DFT results

formula; space group; system; theory; result; measured
NaLiZnTe2; I-4m2; -; DFT-PBEsol; "ρ 4.512 g/cm³; ⟨d_NN⟩ 2.870 Å; unit-cell parameter a 4.246 Å; cell parameter along the c axis 14.31 Å; Na-site bond length averaged over the 8 nearest neighbours 3.561 Å"; -
Ga2Al5P7; R3m; -; DFT-r2SCAN; "ρ 2.853 g/cm³; ⟨d_NN⟩ 2.366 Å; unit-cell parameter a 3.866 Å; cell parameter along the c axis 66.26 Å; P-site bond length averaged over the 4 nearest neighbours 2.367 Å"; -
FeZn5; Cmmm; -; DFT-PBEsol; "ρ 8.117 g/cm³; ⟨d_NN⟩ 2.615 Å; unit-cell parameter a 3.728 Å; unit-cell edge length b 11.25 Å; cell parameter along the c axis 3.732 Å; Zn-site bond length averaged over the 12 nearest neighbours 2.646 Å"; -
ScPt2Ga; P4/mmm; -; DFT-PBEsol; "ρ 13.13 g/cm³; ⟨d_NN⟩ 2.748 Å; unit-cell parameter a 3.352 Å; cell parameter along the c axis 5.683 Å; Ga-site bond length averaged over the 10 nearest neighbours 2.757 Å"; -
PtAl4Pb; P4/mmm; -; DFT-r2SCAN; "ρ 6.950 g/cm³; ⟨d_NN⟩ 2.604 Å; unit-cell parameter a 4.269 Å; cell parameter along the c axis 6.689 Å; Pb-site bond length averaged over the 8 nearest neighbours 2.897 Å"; -
Zr4B2SbS; P-6m2; -; DFT-r2SCAN; "ρ 6.302 g/cm³; ⟨d_NN⟩ 2.525 Å; unit-cell parameter a 3.527 Å; cell parameter along the c axis 13.21 Å; B-site bond length averaged over the 6 nearest neighbours 2.413 Å"; -
C10H10Au2Cl2N2Se2; P-1; -; HSE06+D3; "ρ 3.286 g/cm³; ⟨d_NN⟩ 1.306 Å; unit-cell parameter a 8.968 Å; unit-cell edge length b 9.401 Å; cell parameter along the c axis 10.02 Å; Se-site bond length averaged over the 2 nearest neighbours 1.859 Å"; -
Pb3Zn3S2Te4; P4mm; -; DFT-r2SCAN; "ρ 6.762 g/cm³; ⟨d_NN⟩ 2.752 Å; unit-cell parameter a 4.108 Å; cell parameter along the c axis 20.26 Å; avg. 1NN shell distance (Zn site) 2.922 Å"; -
HfNb2N; P4/nmm; -; DFT-PBEsol; "ρ 10.65 g/cm³; ⟨d_NN⟩ 2.311 Å; unit-cell parameter a 3.244 Å; cell parameter along the c axis 11.21 Å; avg. 1NN shell distance (Nb site) 2.730 Å"; -
VReFe4; F-43m; under biaxial strain of -1% in the (001) plane; DFT-PBEsol; "ρ 11.41 g/cm³; ⟨d_NN⟩ 2.391 Å; shortest Re–X distance (X in the first shell) 2.663 Å; d_max from Re to its first coordination shell 2.793 Å; out-of-plane strain normal to (001) 0.942 %"; -
Ba2MgMnO6; Fm-3m; -; DFT-r2SCAN; "ρ 5.929 g/cm³; ⟨d_NN⟩ 2.089 Å; unit-cell parameter a 7.958 Å; Mg-site bond length averaged over the 6 nearest neighbours 2.099 Å"; -
Ir8Li3MgGe4; I4/mmm; -; DFT-r2SCAN; "ρ 14.61 g/cm³; ⟨d_NN⟩ 2.572 Å; unit-cell parameter a 6.017 Å; cell parameter along the c axis 11.76 Å; Mg-site bond length averaged over the 8 nearest neighbours 2.632 Å"; -
InAl2As3; Cm; atomic ordering with Cm symmetry; DFT-HSE06; "ρ 4.436 g/cm³; ⟨d_NN⟩ 2.478 Å; unit-cell parameter a 7.117 Å; unit-cell edge length b 12.33 Å; cell parameter along the c axis 7.120 Å; cell angle beta (conventional cell) 109.4 degrees"; -
Hf6Bi2P; P-62m; -; DFT-r2SCAN; "ρ 13.23 g/cm³; ⟨d_NN⟩ 2.765 Å; unit-cell parameter a 7.624 Å; cell parameter along the c axis 3.789 Å; avg. 1NN shell distance (Hf site) 2.981 Å"; -
Ba4AgAu2Bi; R3m; R3m order with 75% unlike pairs; DFT-r2SCAN; "ρ 7.460 g/cm³; ⟨d_NN⟩ 3.445 Å; unit-cell parameter a 5.719 Å; cell parameter along the c axis 59.41 Å"; -
ordered PbSe0.8Te0.2; R3m; -; DFT-r2SCAN; "ρ 6.211 g/cm³; ⟨d_NN⟩ 2.884 Å; unit-cell parameter a 4.234 Å; cell parameter along the c axis 76.42 Å; Pb-site bond length averaged over the 4 nearest neighbours 3.055 Å"; -
CaPt5; P6/mmm; -; DFT-r2SCAN; "ρ 15.46 g/cm³; ⟨d_NN⟩ 2.750 Å; unit-cell parameter a 5.358 Å; cell parameter along the c axis 4.388 Å; Ca-site bond length averaged over the 6 nearest neighbours 3.094 Å"; a = 5.322, c = 4.368 Å (Cu5Ca type)
HfSn2S2Se4; P3m1; -; r2SCAN+D3(BJ); "ρ 5.905 g/cm³; ⟨d_NN⟩ 2.637 Å; unit-cell parameter a 3.748 Å; cell parameter along the c axis 18.40 Å; Sn-site bond length averaged over the 6 nearest neighbours 2.667 Å"; -
Pb2CdCl6; P-31m; -; r2SCAN+rVV10; "ρ 4.721 g/cm³; ⟨d_NN⟩ 2.713 Å; unit-cell parameter a 7.201 Å; cell parameter along the c axis 5.792 Å; Cl-site bond length averaged over the 3 nearest neighbours 2.819 Å"; -
Ta3V2CN4; P3m1; -; DFT-r2SCAN; "ρ 11.75 g/cm³; ⟨d_NN⟩ 2.149 Å; unit-cell parameter a 2.892 Å; cell parameter along the c axis 13.90 Å; V-site bond length averaged over the 6 nearest neighbours 2.121 Å"; -
Ti3Re8Al; P3m1; -; DFT-r2SCAN; "ρ 14.34 g/cm³; ⟨d_NN⟩ 2.661 Å; unit-cell parameter a 5.151 Å; cell parameter along the c axis 8.366 Å; avg. 1NN shell distance (Re site) 2.766 Å"; -
Au5Zn4Al; P4/mmm; -; DFT-r2SCAN; "ρ 13.48 g/cm³; ⟨d_NN⟩ 2.719 Å; unit-cell parameter a 3.122 Å; cell parameter along the c axis 16.09 Å; Au-site bond length averaged over the 14 nearest neighbours 2.913 Å"; -
NaLi2AgI4; Aem2; -; DFT-HSE06; "ρ 3.721 g/cm³; ⟨d_NN⟩ 2.821 Å; unit-cell parameter a 9.417 Å; unit-cell edge length b 9.461 Å; cell parameter along the c axis 13.07 Å"; -
Pd8CoCuIn6; I4/mmm; -; DFT-r2SCAN; "ρ 10.49 g/cm³; ⟨d_NN⟩ 2.757 Å; unit-cell parameter a 4.579 Å; cell parameter along the c axis 25.11 Å; Co-site bond length averaged over the 14 nearest neighbours 2.874 Å"; -